Calculated properties

Task: estimate the rev-vdW-DF2//r2SCAN+rVV10 result for the reaction O-SnMe3* + H2O → O-SnMe2(OH)* + CH4 (co-reactant's ligand exchange; following O-H* + SnMe4 → O-SnMe3* + CH4; the grafted Sn is bonded to one O of the surface) on α-cristobalite SiO2(101) with 4.9 single silanols per nm² (1.63 nm² cell) (remark: not checked against measurements).
Answer: ΔE_ads of the pre-reaction complex (negative when bound) -0.71 eV, E_rxn (non-interacting reactants to non-interacting products) -0.84 eV, energy of reaction with all products still adsorbed, relative to the isolated reactants -0.93 eV and desorption energy of the gas-phase product 0.09 eV

Task: estimate the optB88-vdW//rev-vdW-DF2 result for the reaction Ti(CH3)2Cp2(g) + 17 AlH(CH3)2(g) → Al3Ti(s) + 2 AlCp(g) + 12 Al(CH3)3(g) + 17/2 H2(g) (remark: this method missed its lab check, putting depositions too far uphill).
Answer: E_elec(products) − E_elec(reactants) -5.23 eV, Gibbs reaction energy at 200 °C, all gases at 1 bar each -6.32 eV, Gibbs reaction energy at 300 °C, all gases at 1 bar each -6.60 eV and Gibbs reaction energy at 400 °C, all gases at 1 bar each -6.87 eV

Task: estimate the TASK on r2SCAN geometries result for bulk BP (F-43m) in which 1.56% of the boron sites are occupied by silicon (impurity density 6.7×10²⁰ cm⁻³) (non-SOC calculation, ordered array of neutral impurities, host at its undoped r2SCAN lattice constants) (remark: not checked against measurements).
Answer: penetration of the Fermi level into the conduction band 0.197 eV

Task: estimate the DD-PBE0 on HSE06 geometries result for a Mn–O defect pair (Mn(Ga)–O(N)) in wurtzite gallium mononitride (charge +1, spin 2, about Cs symmetry, nucleus: N with 1 Mn at 1.93 Å and 3 Ga at 1.97 to 1.98 Å, 1.93 Å from the atom with the most spin).
Answer: isotropic part of the nitrogen-14 hyperfine tensor -2.83 MHz, dipolar hyperfine coupling T of ¹⁴N (A∥ = A_iso + 2T) -1.53 MHz, CQ(¹⁴N) 0.98 MHz and Voronoi atomic spin population ρ -0.060 electrons

Task: estimate the DFT (PBEsol) result for perovskite-type SrTiO3 in which bismuth replaces 2 of the strontium atoms and scandium replaces 2 of the titanium atoms in 8 formula units (1 SQS cell, stress = 0) (remark: not checked against measurements).
Answer: energy measured from the phase-separated perovskites 0.75 SrTiO3 + 0.25 BiScO3 79.1 meV per formula unit

Q: What does DD-r2SCAN give for a S atom occupying an O lattice site (S(O)) in hafnium zirconate in Pc (on the O sublattice with 2 Hf and 1 Zr neighbours, average bond length 2.11 Å, total magnetization 0 μB for q = +4 and 1 μB for q = +3, in a metastable structure at q = +4) (remark: it has rearranged away from the named sites; one charge is never the lowest (negative U); such barriers missed their lab check, and real ones can be far lower)?
A: The classical electron-capture energy barrier from the crossing of the configuration-coordinate curves, initial charge +4 is 2.08 eV and the Marcus barrier for electron capture in charge state +4 is 0.54 eV.

Task: estimate the HSE06 ΔSCF on r2SCAN geometries result for a N–Sn defect pair (N(O)–Sn(Hf)) in monoclinic hafnium(IV) oxide (charge +1, on the O site with 3 Hf at 2.04 to 2.14 Å, atom: Hf with 6 O at 2.04 to 2.26 Å and 1 N at 2.20 Å, 2.2 Å from the defect) (remark: such values missed their lab check, which had only other elements; the frozen core may make Hf's shifts 10 to 20% too large).
Answer: Hf 4f BE shift vs. pristine crystal 0.11 eV

Q: What does LAK with a full core hole on r2SCAN geometries give for an O atom (neighbours Ga at 1.85 Å (which has 4 O), In at 2.16 Å (5 O), In at 2.24 Å (3 O); 3.08 Å from the defect) at an O vacancy (charge 0; the missing O was bonded to 3 In; nearest metals In at 1.6 Å, In at 2.2 Å, In at 2.6 Å, In at 2.8 Å and Ga at 3.0 Å) in amorphous In-Ga-O with In:Ga = 3:1 (remark: such values missed their lab check; a learned potential made the glass)?
A: The ΔE_onset (O K-edge XAS, relative to the same atom without the defect) is -0.22 eV and the O K-edge XAS centroid shift vs. the same atom in the defect-free structure is -0.19 eV.

Q: What does r2SCAN ΔSCF on r2SCAN+rVV10 geometries give for a Ti atom (in C9H24N3Ti; bonded to 3 N, and to 2 Si and Ti of the surface) of reacted Ti(NEtMe)4 (split into C9H24N3Ti (on Si and Ti) and C3H8N (on Ti)) on bare C54-phase TiSi2(001) (0.64 nm⁻² coverage) (remark: its lab check passed, but had no case like this; the thin slab distorts; the surface is metastable, as it has a lower form; other products may be lower; less sure for a transition metal in a compound)?
A: The Ti 2p3/2 relative binding energy (substrate line set to zero) is 1.40 eV, the ΔBE_initial(Ti 2p3/2) vs. substrate peak is 1.50 eV and the relaxation contribution to the Ti 2p3/2 chemical shift with respect to the substrate peak is -0.10 eV.

Q: What does ωB97X-D3(BJ) give for the gas-phase protolysis Ti(CH3)Cl3 + CH3CH(CH3)OH → Ti(CH3CH(CH3)O)Cl3 + CH4?
A: The Δ‡S at 298 K and 1 bar (singlet PES, referenced to separated reactants) is -186.5 J/(mol K) and the ZPE contribution to ΔH‡ relative to the separated reactants on the singlet surface is -2.8 kJ/mol.

Task: estimate the r2SCAN meta-GGA result for the recoil ejection of S from the surface of S-modified Cu(110) (16.7 S nm⁻² added to the bare surface) (T = 0 K, cell area A = 0.72 nm², outward recoil ⊥ surface, outermost S bound to 4 substrate Cu atoms).
Answer: mean S-Cu bond length between it and the substrate before the kick 2.27 Å, Bader charge on the kicked S atom before the kick -0.67 e and pre-recoil average Bader net charge of the copper atoms bonded to it 0.51 e

Task: estimate the LAK on r2SCAN+rVV10 geometries result for W-doped 2H-MoSe2 (P63/mmc) with 4.17% of Mo sites substituted (6.7×10²⁰ cm⁻³) (bulk layered material, ordered neutral dopants, lattice constants fixed at pristine r2SCAN+rVV10 values, SOC neglected) (remark: not checked against measurements).
Answer: height of the conduction valley at 0.25 of the K-to-H distance above the conduction band minimum in the pristine host 0.172 eV, doping-induced change in the energy of the conduction valley at 0.25 of the way along K→H relative to the CBM 0.004 eV, energy of the K valence-band valley below the valence-band maximum in the undoped host 0.315 eV and change in the K-point valence valley depth below the VBM due to doping -0.004 eV

Task: estimate the PBEsol on HSE06 geometries result for N on O's site with added H (charge 0; 4.9 Å into the amorphous InGa3Zn2O8 from the interface; nearest its centre are Zn at 0.8 Å, O at 1.5 Å and H at 2.1 Å) in a stack of bilayer of a-HfO2 on top of a-InGa3Zn2O8 (remark: atoms' shifts narrowly missed their lab check; one small model of the interface; includes a wider rearrangement of the stack).
Answer: initial-state Zn 2p XPS shift produced by the defect at a single atomic site 0.8 Å from its center 0.67 eV, initial-state O 1s XPS shift produced by the defect at a single atomic site 1.5 Å from its center 0.65 eV, initial-state O 1s XPS shift produced by the defect at a single atomic site 2.3 Å from its center 0.01 eV, initial-state Ga 2p XPS shift produced by the defect at a single atomic site 2.5 Å from its center -0.41 eV, initial-state Ga 2p XPS shift produced by the defect at a single atomic site 2.7 Å from its center 0.30 eV and initial-state Ga 2p XPS shift produced by the defect at a single atomic site 2.8 Å from its center -0.20 eV

Task: estimate the r2SCAN with semicore states result for a Ga atom (bonded to 4 O at 1.81 to 1.89 Å) (the higher in coupling of 2 such) in amorphous In-Ga-O with In:Ga = 1:5 (quenched, defect-free, sample ID 3) (remark: such values missed their lab check; a learned potential made the glass).
Answer: C_Q (e²qQ/h) of ⁷¹Ga -19.2 MHz

Task: estimate the LAK on r2SCAN geometries result for an In atom (bonded to 5 O; to 6 O without the defect; 3.08 Å from the defect) at interstitial H (charge -1; as H on metal; nearest metals Zn at 1.6 Å, Ga at 1.8 Å, In at 2.8 Å, In at 3.1 Å and In at 3.3 Å) in amorphous indium gallium zinc oxide with an atomic ratio of In:Ga:Zn = 2:1:2 (remark: such values missed their lab check, which had only other elements; a learned potential made the glass; usually not the lowest form at this charge).
Answer: ¹¹⁵In nuclear quadrupole coupling constant (C_Q) 223 MHz

Task: estimate the r2SCAN meta-GGA result for an O atom (bonded to 3 In; 3.50 Å from the defect) at interstitial H (charge +1; as a hydroxyl; nearest metals Ga at 2.4 Å, In at 2.6 Å, In at 2.8 Å, In at 2.9 Å and Zn at 3.2 Å) in amorphous indium gallium zinc oxide with an atomic ratio of In:Ga:Zn = 10:1:1 (remark: not checked against measurements; a learned potential made the glass; includes a lasting rearrangement of the glass; without the cell's charged background, about 0.2 eV higher per unit of positive charge; with the core hole its sign may differ).
Answer: O 1s binding energy shift without final-state effects, relative to the O average in the defect-free film -0.72 eV and initial-state chemical shift of the O 1s XPS binding energy from the same atom's defect-free value -0.13 eV

Task: estimate the r2SCAN+rVV10 result for Hf0.25Zr0.75O2 (polar orthorhombic Pca2₁) doped with Ca on 3.12% of the cation sublattice and charge-balanced by vacancies on 1.56% of O sites (no applied stress, one quasirandom Zr24Hf7CaO63 supercell, single-domain homogeneous reversal by way of the T phase (P4_2/nmc)) (remark: this method missed its lab check; real films switch at far lower fields).
Answer: forward-switching intrinsic Ec, from the steepest gradient of the energy–polarization path 9.4 MV/cm and ideal coercive field from the steepest point of the switching energy profile, backward 7.0 MV/cm

Q: What does r2SCAN meta-GGA give for polar orthorhombic (Pca21) HfO2 with Gd on 6.25% of the cation sites and compensating vacancies on 1.56% of the O sites (clamped to the polar phase's (111) plane at +1% biaxial strain, in its own lowest orientation, one quasi-random Hf30Gd2O63 cell) (remark: not checked against measurements)?
A: The ΔE relative to the polar Pca2_1 film is 0.0 meV per formula unit.

Task: estimate the r2SCAN-D4//ωB97X-D3(BJ) result for the gas-phase ion-pair formation e⁻ + TaCl2(NMe2) → TaCl2⁻ + NMe2⁺ (rearranged) + e⁻ (remark: not checked against measurements; a ground state's spin is unsure).
Answer: Eth (thermochemical, 0 K) 8.70 eV

Q: What does binary-encounter-Bethe (BEB) theory on Hartree-Fock orbitals with an ωB97M-V threshold give for gaseous MgCp(SH) (name: (cyclopentadienyl)(sulfanyl)magnesium) (remark: this method missed its lab check)?
A: The maximum total electron ionization cross section σ_max is 17.3 Å².

Task: estimate the rev-vdW-DF2 result for the band of the skeletal bend at N bonded to two C and two Mo (the higher in wavenumber of 2 such; one mode per cell) at the reacting site after the step NMe2* → MeN=CH2* + H* (earlier: NMe2 is adsorbed alone) on bare Mo(110) (1.1 nm² cell) (remark: not checked against measurements; the product may have lower forms).
Answer: infrared intensity per cell for polarization perpendicular to the surface 0.0 km/mol

Q: What does HSE06 on r2SCAN geometries give for an O atom (bonded to 1 In and 3 Zn; 2.41 Å from the defect) at an O vacancy holding one H (charge -1; as H on metal; the missing O was bonded to 3 In and 1 Zn; nearest metals In at 1.6 Å, In at 2.0 Å, Zn at 2.3 Å, In at 2.7 Å and In at 3.6 Å) in amorphous In-Zn-O with In:Zn = 1:3 (remark: such values missed their lab check; a learned potential made the glass; it may ionize in a larger cell; metals trap two of the electrons, and in HSE06 such forms are almost never as stable as charge +1)?
A: The ¹⁷O quadrupole coupling C_Q (eQV_zz/h) is 3.44 MHz.

Q: What does HISS give for vanadium (V, which isn't a vacancy) on La's site in hexagonal La2O3 in P-3m1 (net spin 1 μB at charge +1 and 2 μB at charge 0) (remark: such values missed their lab check)?
A: The vertical optical emission energy, conduction band to defect, charge +1 before capture is 1.17 eV and the vertical electron photoionization energy of the defect in charge state 0 is 4.27 eV.

Task: estimate the DFT (PBEsol) result for the band of the C-C stretch of CH bonded to two C (mixed with the bend of CH bonded to two C; the 3rd highest in wavenumber of 4 such; one mode per cell) at the reacting site after the step Si-H* + SiPh(OMe)3 → Si-SiPh(OMe)2* + MeOH on dimerized Si(100) slab (2×1 reconstruction, one terminal H per dimer atom) (1.2 nm² supercell) (remark: the product may have lower forms).
Answer: average length of the bonds undergoing the stretching vibration 1.401 Å